Computed values

r2SCAN+rVV10//rev-vdW-DF2 gives H₂(a) → 2 H(a) over Ru(0001) (remark: the same calculation in rev-vdW-DF2 missed its lab check; it probably has a faster way to split) a forward activation barrier from the adsorbed reactant of 0.02 eV and an apparent activation energy relative to the gas-phase reactant of -0.67 eV.
r2SCAN+rVV10//rev-vdW-DF2 predicts that the reaction SiHF3* → SiF3* + H* on Mo(321) (remark: the same calculation in rev-vdW-DF2 missed its lab check; the path may rise further; it probably has a faster way to split; only an estimate, as no saddle converged) has a forward activation barrier from the adsorbed reactant of 0.19 eV and an apparent activation energy relative to the gas-phase reactant of -0.37 eV.